{"formula": "SiH₃(NiPr₂) on clean In₀.₅Ga₀.₅As(110)", "case": "not dissociated, surface concentration 0.69E14 cm-2", "xc": "r2SCAN+rVV10", "remark": "the alloy is an ordered stand-in", "min. d(H–In), adsorbate H to surface In [angstrom]": 2.14, "maximum change in Si–H bond length upon adsorption [angstrom]": 0.059, "maximum change in Si–N bond length upon adsorption [angstrom]": -0.015}